r2SCAN ΔSCF on r2SCAN+rVV10 geometries run on low-cristobalite SiO2 (101) facet terminated by single silanols at 4.9/nm², Cl atom (in Cl3HHfLaO2; bonded to Hf and La) of the adsorbed product of the step La-O-H* + HfCl4 → La-O-HfCl3* + HCl (earlier: LaCp3 binds at O-H and loses Cp as CpH, then H2O replaces the grafted group's Cp with OH, releasing CpH (twice)), coverage 0.61 × 10¹⁴ cm⁻² (remark: not checked against measurements; the product may have lower forms) finished: ΔEB(Cl 2p3/2) relative to Hf-bonded Cl in HfCl4 gas = -1.29 eV, Cl 2p3/2 XPS shift due to initial-state effects, relative to Hf-bound Cl in HfCl4 vapor = -0.66 eV, final-state effect on the Cl 2p3/2 core-electron binding energy shift from Cl bonded to Hf in gaseous HfCl4 = -0.63 eV
r2SCAN ΔSCF on r2SCAN+rVV10 geometries run on clean Ru(0001), Cl atom (bonded to 3 Ru of the surface) of the adsorbed product of the step TiCl4 → TiCl3* + Cl*, coverage 0.99 × 10¹⁴ cm⁻² (remark: not checked against measurements; the product may have lower forms) finished: Cl 2p3/2 core-level shift (CLS) from Cl bound to Ti in gas-phase TiCl4 after conversion to the vacuum scale by adding the adsorbate-free surface's work function = -2.06 eV, Cl 2p3/2 BE shift, initial-state part (adsorbate-free surface WF added, reference: Cl bonded to Ti in gas-phase TiCl4) = 0.74 eV, Cl 2p3/2 core-level shift minus its initial-state part, both relative to Cl bonded to Ti in gas-phase TiCl4 and with the adsorbate-free surface work function added = -2.80 eV
PBEsol ΔSCF on r2SCAN+rVV10 geometries run on bare Cu(111), Cl atom (bonded to As; one of 2 alike) of intact adsorbed AsCl3, coverage 1.14 per nm² (remark: not checked against measurements; at best metastable, as a reacted form is lower) finished: Cl 2p3/2 core-level shift (CLS) from Cl bound to As in gas-phase AsCl3 after conversion to the vacuum scale by adding the adsorbate-free surface's work function = -2.81 eV
PBEsol ΔSCF on r2SCAN+rVV10 geometries run on clean (100) surface of silicon with p(2×2) ordering of buckled dimers, Cl atom (bonded to Si; one of 2 alike) of intact adsorbed SiCl2, coverage 0.85 × 10¹⁴ cm⁻² (remark: not checked against measurements; at best metastable, as a reacted form is lower) finished: ΔEB(Cl 2p3/2) relative to Si-bonded Cl in SiCl2 gas = -1.81 eV
PBEsol ΔSCF on r2SCAN+rVV10 geometries run on clean RuAl(110), Cl atom (in ClSi; bonded to Si) of reacted SiH2Cl2 (split into ClSi (on Ru), 2 × H (on Ru) and Cl (on Al and Ru)), coverage 1.00 × 10¹⁴ cm⁻² (remark: not checked against measurements; other products may be lower) finished: Cl 2p3/2 core-level shift (CLS) from Cl bound to Si in gas-phase SiH2Cl2 after conversion to the vacuum scale by adding the adsorbate-free surface's work function = -2.48 eV
PBEsol ΔSCF on r2SCAN+rVV10 geometries run on Mo(110) surface with a 1/2 ML (2×1) oxygen overlayer in threefold sites, Cl atom (bonded to 3 Mo of the surface) of reacted MoCl5 (split into Cl4Mo (on Mo and O) and Cl (on Mo)), coverage 0.89 × 10¹⁴ cm⁻² (remark: not checked against measurements; other products may be lower) finished: Cl 2p3/2 core-level shift (CLS) from Cl bound to H in gas-phase HCl after conversion to the vacuum scale by adding the adsorbate-free surface's work function = -3.24 eV
PBEsol ΔSCF on r2SCAN+rVV10 geometries run on fully oxygen-covered TiN(111), with the O adatoms extending the N sublattice and a third of them carrying H, Cl atom (bonded to Ti of the surface) of reacted ClF3 (split into Cl (on Ti), 2 × F (on Ti) and HF (with H from the slab, with no bond to the surface)), coverage 1.08 × 10¹⁴ cm⁻² (remark: not checked against measurements; an idealized termination; other products may be lower) finished: EB(Cl 2p3/2) + Φ(adsorbate-free surface) − EB(Cl 2p3/2 of Cl bonded to 3 F in gas-phase ClF3) = -11.19 eV
PBEsol ΔSCF on r2SCAN+rVV10 geometries run on clean (0001)-oriented α-Al2O3 surface, Cl atom (bonded to Al of the surface; Cl-surface Al 2.13 Å) of reacted SiH2Cl2 (split into SiH2 (on O) and 2 × Cl (on Al)), coverage 0.73 × 10¹⁴ cm⁻² (remark: not checked against measurements; other products may be lower) finished: ΔEB(Cl 2p3/2) relative to Si-bonded Cl in SiH2Cl2 gas = -3.54 eV
r2SCAN ΔSCF on r2SCAN+rVV10 geometries run on hydroxylated monoclinic HfO2(-111) surface (2.3 terminal OH/nm², 2.3 bridging OH/nm²), Cl atom (in Cl3Hf; bonded to Hf) of reacted HfCl4 (split into Cl3Hf (on Hf and O) and Cl (on Hf)), coverage 0.76 × 10¹⁴ cm⁻² (remark: not checked against measurements; other products may be lower) finished: ΔEB(Cl 2p3/2) relative to Hf-bonded Cl in HfCl4 gas = -2.75 eV, Cl 2p3/2 XPS shift due to initial-state effects, relative to Hf-bound Cl in HfCl4 vapor = -1.62 eV, final-state effect on the Cl 2p3/2 core-electron binding energy shift from Cl bonded to Hf in gaseous HfCl4 = -1.13 eV
HSE06 ΔSCF on r2SCAN+rVV10 geometries run on clean a-InGaZnO4 slab, Cl atom (bonded to Si, and to In of the surface) of intact adsorbed Si2Cl6, coverage 0.86 × 10¹⁴ cm⁻² (remark: not checked against measurements; one small patch, and a learned potential made the glass; at best metastable, as a reacted form is lower) finished: ΔEB(Cl 2p3/2) relative to Si-bonded Cl in Si2Cl6 gas = -0.60 eV
HSE06 ΔSCF on r2SCAN+rVV10 geometries run on amorphous Si3N4 with NH2 and NH surface densities of 4.3 and 4.3 nm⁻², respectively, Cl atom (bonded to Cl, and to N of the surface) of intact adsorbed Cl2, coverage 0.86 × 10¹⁴ cm⁻² (remark: not checked against measurements; one small patch, and a learned potential made the glass; the surface is metastable, as it has a lower form; less sure, as electrons probably drifted into a level that the hole pulls down) finished: ΔEB(Cl 2p3/2) relative to Cl-bound Cl in Cl2 gas = -4.02 eV
RPBE ΔSCF on r2SCAN+rVV10 geometries run on clean Ir(111), Cl atom (in Cl2Si; bonded to Si) of reacted SiHCl3 (split into Cl2Si (on Ir), H (on Ir) and Cl (on Ir)), coverage 0.98 × 10¹⁴ cm⁻² (remark: not checked against measurements; other products may be lower) finished: Cl 2p3/2 core-level shift (CLS) from Cl bound to Si in gas-phase SiHCl3 after conversion to the vacuum scale by adding the adsorbate-free surface's work function = -2.05 eV